DFT results

Task: estimate the DFT-r2SCAN result for BaCu3Ga [Imma].
Answer: Drude plasma frequency 3.35 eV, rms Fermi velocity ⟨v_F²⟩^(1/2) 4.74 ×10⁵ m/s, product of electrical resistivity ρ and carrier mean free path λ 21.8 ×10⁻¹⁶ Ω m², minimum plasma frequency 3.09 eV, largest principal plasma frequency 3.53 eV and ρλ along the most favorable axis 19.5 ×10⁻¹⁶ Ω m²